Calculated properties

neutral hydrolysis of the Ge–N bond of GeF₃-NHGe(OH)₃ (a model cluster for the oxidized germanium nitride surface) in water, +3 explicit H2O, pure H2O, associative | ωB97M-V/SMD//B3LYP-D4 (remark: this method missed its lab check) | gas-phase electronic part of the Gibbs energy barrier at 25 °C: -14.0 kJ/mol | continuum solvation part of the Gibbs energy barrier at 25 °C: 64.3 kJ/mol | zero-point part of the Gibbs energy barrier at 25 °C: -6.6 kJ/mol | thermal enthalpy part of the Gibbs energy barrier at 25 °C: -0.2 kJ/mol | entropic (-TΔS) part of the Gibbs energy barrier at 25 °C: -1.1 kJ/mol
ZrO₂:Zn (3.12 cat%) in the monoclinic P21/c phase with compensating V_O on 1.56% of sites, Zr₃₁ZnO₆₃ SQS supercell, one configuration, matched to the polar phase's (001) plane at +2% biaxial strain, own lowest-energy orientation | r2SCAN+rVV10 | mean Bader charge of Zn: 1.37 e | mean Bader charge of Zr: 2.68 e | mean Bader charge of O: -1.34 e
B substituting for Si at the metastable form of the coincidence interface of Si-terminated NiSi2(111) with N-terminated TiN(111), area per solute 0.88 nm², supercell with 7:12 surface cells, rotation angle 10.9°, in-plane strains in TiN of -2.8% and -2.8% | PBEsol (remark: not checked against measurements; an idealized interface, with no sites tried inside the TiN; the clean interface may be only metastable; the solute relaxes over 1 Å off that site) | segregation energy from a substitutional site in bulk NiSi2 (negative if bound) (most stable site): -1.48 eV
bilayer of GaSe-type In2SSe (S-In-In-Se from the bottom) in AbbA BccB stacking, stacking notation starts at the bottom, capitals mark anions | r2SCAN+rVV10 (remark: not checked against measurements) | electrostatic potential step (vacuum above minus below): 323.7 mV | electron transfer from the lower layer to the upper: 0.96 ×10¹² cm⁻²
MgO, Re(Mg), net magnetization 1 μB (q = +4), 2 μB (q = +3) | DD-r2SCAN (remark: an unsure charge correction; such values missed their lab check) | relaxation energy (charge +4, from the geometry of charge +3): 1.19 eV | Huang Rhys factor (charge +4, from the geometry of charge +3): 15 | effective phonon energy (charge +4, along the +4/+3 configuration coordinate): 78 meV | relaxation energy (charge +3, from the geometry of charge +4): 1.23 eV | Huang Rhys factor (charge +3, from the geometry of charge +4): 16 | effective phonon energy (charge +3, along the +4/+3 configuration coordinate): 75 meV
Ru(0001) + 1/4 ML O (hcp hollows, 2×2), band of the C-C stretch of CH bonded to two C and Pt (mixed with the bend of CH bonded to two C and Pt; the 3rd highest in wavenumber of 4 such; one mode per cell) at the reacting site after the step Pt(MeCp)Me3 → C9H15Pt* + H* (Pt(MeCp)Me3 dissociates at a C-H bond of the ring's methyl), 1.0 nm² per periodic cell | r2SCAN+rVV10 (remark: the product may have lower forms) | mean length of the stretching bonds: 1.453 Å | Cartesian force constant between the bond's two atoms (along the bond): 22.6 eV/Å² | share of the named motion in the band: 65 %
AlN, Ir(Al), M_tot = 2 μ_B at q = -2, M_tot = 1 μ_B at q = -3, metastable state at q = -3 | HSE06 (remark: such barriers missed their lab check, and real ones can be far lower) | classical capture barrier from the configuration-coordinate curves (electron capture at charge -2): 0.03 eV | Marcus capture barrier (electron capture at charge -2): 0.03 eV
non-crystalline In-Ga oxide of metal composition In:Ga = 1:2, O atom (neighbours Ga at 1.83 Å (which has 4 O), In at 2.06 Å (5 O), In at 2.15 Å (5 O)), pristine, quenched model 5, 1 eV broadening, energies calibrated against the measured ZnO peak | r2SCAN with half a core hole (remark: such values missed their lab check; a learned potential made the glass) | onset of the O K-edge absorption (where the cross-section reaches 0.25 Mb): 531.92 eV | centroid of the O K-edge absorption (over 528 to 548 eV): 538.83 eV | peak energy of the O K-edge absorption (1st of 5 peaks): 533.6 eV | peak energy of the O K-edge absorption (2nd of 5 peaks): 536.5 eV | peak energy of the O K-edge absorption (3rd of 5 peaks): 539.9 eV | peak energy of the O K-edge absorption (4th of 5 peaks): 544.2 eV
initially bare Al(110), then modified (added Br: 2.2 per nm²), recoil ejection of AlBr from the surface, kick along the outward normal to the group AlBr as a whole, which has 7 Al-Al bonds to the surface and whose Al lies 2.31 Å below the highest atom, 0.90 nm² cell at 0 K | r2SCAN | mean length of its Al-Al bonds to the surface (before the kick): 2.83 Å | Al-Br bond length within the group (before the kick): 2.31 Å | total Bader charge of the group (before the kick): -0.11 e | Bader charge of the kicked Al (before the kick): 0.67 e | mean Bader charge of the Al bonded to it (before the kick): 0.05 e
reaction Mo(C6H6)2* → Mo(cyclo[CCHCHCHCHCH])(C6H6)* + H* on Mo/N-terminated β-Mo2N(001) | harmonic transition-state theory on r2SCAN+rVV10//rev-vdW-DF2 (remark: the same calculation in rev-vdW-DF2 missed its lab check on barriers; an adsorbed state has a lower form, perhaps behind a barrier) | log10 of the forward rate constant in s⁻¹ (200 °C): 11.1 | log10 of the forward rate constant in s⁻¹ (300 °C): 11.5 | log10 of the forward rate constant in s⁻¹ (400 °C): 11.7
α-cristobalite SiO2(101) with 4.9 single silanols per nm², band of the bend of OH bonded to Si (the higher in wavenumber of 2 such; one mode per cell) at the reacting site after the step B-O-H* + HfCl4 → B-O-HfCl3* + HCl (earlier: BCl3 binds at O-H and loses Cl as HCl, then H2O replaces the grafted group's Cl with OH, releasing HCl (twice)), 1.6 nm² cell | PBEsol (remark: such values missed their lab check in r2SCAN+rVV10; the product may have lower forms) | harmonic wavenumber: 1073 cm-1
tin-oxo resist model compound Sn(CH₃)₂(OH)-OSn(OH)₂CH₃ undergoing Sn–O cleavage by HCl in aqueous medium, microsolvated by 3 additional H2O, c(preassociated etchant) = 1 mol/L, entering ligand first adds to the metal center | B3LYP-D4/C-PCM (remark: this method missed its lab check; the vibrations don't confirm a saddle; a lower path may exist; the metal has fewer neighbors than in many solids, so may react far more easily than its film; the metal may hold too few waters; ωB97M-V's barriers on metals are below measured ones; forms with a further bridge, which can be much lower, were left out) | Gibbs energy rise at 25 °C (between the two points that set ωB97M-V's barrier): 23.2 kJ/mol
m-O₂Zr, Hf(Zr)–Ta(Zr) center, charge 0, spin 1/2, about C1 symmetry, nucleus: O with 1 Ta at 2.01 Å and 2 Zr at 2.10 to 2.16 Å, 2.01 Å from the atom with the most spin | HSE06 | isotropic ¹⁷O hyperfine coupling a: 4.62 MHz | axial ¹⁷O hyperfine coupling b (A∥ = a + 2b): -2.70 MHz | quadrupole coupling eQVzz/h of ¹⁷O: -1.52 MHz | field-gradient asymmetry η: 0.79 | net spin on the atom (in its Voronoi cell): 0.026 electrons | net s spin on the atom (in its PAW sphere): -0.001 electrons
rutile GeO₂ in P4₂/mnm, W(Ge), net magnetization 0 μB (q = +2), 1 μB (q = +1) | r2SCAN (remark: such values missed their lab check) | relaxation energy (charge +2, from the geometry of charge +1): 0.79 eV | Huang Rhys factor (charge +2, from the geometry of charge +1): 12 | effective phonon energy (charge +2, along the +2/+1 configuration coordinate): 55 meV | relaxation energy (charge +1, from the geometry of charge +2): 0.81 eV | Huang Rhys factor (charge +1, from the geometry of charge +2): 12 | effective phonon energy (charge +1, along the +2/+1 configuration coordinate): 56 meV
Si₂Ta in P6₂22, vacancy-mediated rhodium diffusion, substituting for Ta, as a complex with a vacant Ta site | r2SCAN | Bader charge of Rh (at the transition state): -0.76 e | magnetic moment of Rh (at the transition state): 0 μB | relaxation volume (at the transition state): 1.0 Å³ | shortest Rh-Si distance (at the transition state): 2.51 Å | shortest Rh-Ta distance (at the transition state): 3.04 Å
HfS₂ in P3̄m1, cleavage along the (0001) plane, 1T, cut between planes spaced 3.00 Å apart, S on both fracture faces | optB88-vdW on rescaled r2SCAN+rVV10 geometries (remark: not checked against measurements) | relaxed work of separation (both faces together, in the 1×1 cell): 0.365 J/m² | rigid work of separation (both faces together, unrelaxed): 0.365 J/m² | peak traction (in rigid separation, estimated at r2SCAN+rVV10's peak opening): 1.66 GPa
non-crystalline Ga-Zn oxide of metal composition Ga:Zn = 2:1, O atom (neighbours Ga at 1.99 Å (which has 6 O), Ga at 2.01 Å (4 O), Zn at 2.08 Å (4 O), Ga at 2.17 Å (5 O); 2.62 Å from the defect) at an O vacancy (charge +1; the missing O was bonded to 2 Ga and 1 Zn; nearest metals Ga at 1.7 Å, Ga at 1.8 Å, Zn at 2.1 Å, Zn at 3.1 Å and Ga at 3.3 Å) | HSE06 on r2SCAN geometries (remark: not checked against measurements; a learned potential made the glass; this form is never the stable one in HSE06) | isotropic ¹⁷O hyperfine coupling: -86.0 MHz | principal ¹⁷O hyperfine value (smallest in size): -67.0 MHz | principal ¹⁷O hyperfine value (middle in size): -68.0 MHz | principal ¹⁷O hyperfine value (largest in size): -123 MHz
polar o-HfO₂ with 6.25% of the cations replaced by Y and 1.56% of the O sites left vacant as compensation, Hf₃₀Y₂O₆₃ SQS supercell, one configuration, matched to the polar phase's (111) plane at +2% biaxial strain, own lowest-energy orientation | r2SCAN (remark: not checked against measurements) | energy relative to the polar Pca21 film: 0.0 meV per formula unit
zinc-blende CdTe in F-43m, vacancy of Te, net spin 1 μB at charge +1 and 0 μB at charge 0 | HSE06 (remark: one charge is never the lowest (negative U); one vibration describes it poorly; such values missed their lab check) | Huang Rhys factor (charge +1, from the geometry of charge 0): 120 | effective phonon energy (charge +1, along the +1/0 configuration coordinate): 5 meV | Huang Rhys factor (charge 0, from the geometry of charge +1): 86 | effective phonon energy (charge 0, along the +1/0 configuration coordinate): 13 meV
4H-CSi, Tc(Si), 4H polytype, charge 0, spin 1/2, on the quasi-cubic site of Si, about C1 symmetry, nucleus: C with 3 Si at 1.87 to 1.89 Å and 1 Tc at 1.97 Å, 1.97 Å from the atom with the most spin, mean of 2 alike | HSE06 | principal ¹³C hyperfine value (smallest in size): -9.49 MHz | principal ¹³C hyperfine value (middle in size): -15.3 MHz | principal ¹³C hyperfine value (largest in size): -16.2 MHz | core-polarization part of the isotropic ¹³C hyperfine coupling: 0.69 MHz
a-InGaZnO (In:Ga:Zn = 3:1:1), O atom (bonded to 2 In, 1 Ga and 1 Zn; 2.73 Å from the defect) at an O vacancy (charge 0; the missing O was bonded to 1 In and 2 Ga; nearest metals In at 1.5 Å, Ga at 1.6 Å, Ga at 2.4 Å, Zn at 2.7 Å and In at 3.4 Å) | LAK on r2SCAN geometries (remark: such values missed their lab check; a learned potential made the glass) | quadrupole coupling C_Q of ¹⁷O: -1.93 MHz
Si, Te(Si)–Te(Si) center, lowest-energy structure taken separately for each charge | r2SCAN | transition level above valence band (+1/0): 0.72 eV | pressure coefficient of the transition level's height above the valence band (+1/0): -13 meV/GPa | pressure coefficient of the transition level's depth below the conduction band (+1/0): -4 meV/GPa
MgZn3Se4 in P-43m, Hf on Mg's site, an ordered alloy | DD-RSH-CAM | highest stable charge: 2 e | lowest stable charge: 0.00 e
bare InP (110) substrate, Mo atom (bonded to 2 O and 2 Cl, and to P of the surface) of intact adsorbed MoO2Cl2, coverage = 0.68/nm2 | HSE06 ΔSCF on r2SCAN+rVV10 geometries (remark: its lab check passed, but had no case like this; its calibration, in a metal, may not carry over; less sure, as electrons probably drifted into a level that the hole pulls down; functionals disagree widely; less sure for a transition metal in a compound) | core-level Mo 3d5/2 binding energy (from the vacuum level of the adsorbate-free surface, calibrated to one measured line): 237.03 eV
bare Co(0001), C atom (in CH3; bonded to 3 H, and to 3 Co of the surface; one of 3 alike) of the adsorbed product of the step AlMe* → Al* + Me* (earlier: AlMe3 monomer dissociates at its bond to Me, then the fragment gives Me to the face), coverage 1.19 per nm² | PBEsol ΔSCF on r2SCAN+rVV10 geometries (remark: not checked against measurements; the product may have lower forms) | core-level C 1s binding-energy shift (relative to C bonded to 3 H and Al in gaseous AlMe3, after adding the adsorbate-free surface's work function): -0.42 eV
perovskite-type CaTiO₃/CaZrO₃ superlattice with (110) interfaces, 1 + 1 cation planes per period, cell relaxed to zero stress, P21/c | r2SCAN+rVV10 (remark: not checked against measurements) | share of O in the valence band edge: 0.95 | share of Ti in the conduction band edge: 0.77 | share of Zr in the conduction band edge: 0.15
gas-phase reaction Rh(NH₂)F₅ + NH₃ → Rh(NH₂)₂F₄ + HF | r2SCAN-D4//ωB97X-D3(BJ) (remark: the same calculation in ωB97M-V missed its lab check on activation energies; spin-contaminated) | activation enthalpy at 298 K (from separated reactants, doublet path): -7.6 kJ/mol
ferroelectric LiNbO₃ in R3c, Mn(Li) | DD-RSH-CAM (remark: less sure for a partly filled d or f shell; the carriers may be the host's own; a charge may not be stable; a less sure level; this method missed its lab check) | transition level above valence band (0/-2): 5.55 eV | transition level below conduction band (0/-2): 0.64 eV
gas-phase reaction between Al(C₂H₅)₃ and atomic O yielding Al(C₂H₄)(C₂H₅)₂ and OH by abstraction | transition-state theory with Eckart tunneling on PBE0-D3(BJ)//ωB97X-D3(BJ) (remark: in ωB97M-V at 300 °C it's limited by collisions, so only an upper bound; overstated, as the saddle lies below the reactants; the pair may be trapped as a complex) | log10 of the rate constant in cm³ molecule⁻¹ s⁻¹ (100 °C, high-pressure limit): -9.2 | log10 of the rate constant in cm³ molecule⁻¹ s⁻¹ (200 °C, high-pressure limit): -9.2 | log10 of the rate constant in cm³ molecule⁻¹ s⁻¹ (300 °C, high-pressure limit): -9.1 | log10 of the rate constant in cm³ molecule⁻¹ s⁻¹ (400 °C, high-pressure limit): -9.1
amorphous Ga-Zn oxide (Ga:Zn = 1:2), O atom (bonded to 1 Ga and 3 Zn; 1.97 Å from the defect) at an O vacancy (charge +2; the missing O was bonded to 1 Ga and 3 Zn; nearest metals Ga at 2.1 Å, Zn at 2.3 Å, Zn at 2.4 Å, Zn at 2.5 Å and Zn at 3.2 Å) | LAK on r2SCAN geometries (remark: such values missed their lab check; a learned potential made the glass) | quadrupole coupling C_Q of ¹⁷O: -3.93 MHz
GaN, Si(Ga)–Nᵢ center, charge +1, spin 1/2, about Cs symmetry, nucleus: N with 4 Ga at 1.92 to 1.95 Å, 2.85 Å from the atom with the most spin, mean of 2 alike | DD-PBE0 on HSE06 geometries | isotropic ¹⁴N hyperfine coupling a: 4.37 MHz | axial ¹⁴N hyperfine coupling b (A∥ = a + 2b): 1.27 MHz | quadrupole coupling eQVzz/h of ¹⁴N: -0.65 MHz | net spin on the atom (in its Voronoi cell): 0.022 electrons
Si₂W in I4/mmm, interstitial cadmium (Cdᵢ) diffusion | r2SCAN | magnetic moment of Cd (at the transition state): 0 μB | relaxation volume (at the transition state): 29.5 Å³ | shortest Cd-Si distance (at the transition state): 2.28 Å | shortest Cd-W distance (at the transition state): 2.59 Å